DFT results

Crystal  Theory  Remark  Thermochemical threshold energy at 0 K [eV]
gas-phase dissociative electron attachment e⁻ + HfCp2H → HfCp2 + H⁻  r²SCAN-D4//ωB97X-D3(BJ)  not checked against measurements; a ground state's spin is unsure  2.59
dissociative ionization of gaseous InCl2(NSi2H6) to InCl2⁺ + NSi2H6 + 2e⁻ by electron impact  CCSD(T)//ωB97X-D3(BJ)  not checked against measurements  11.48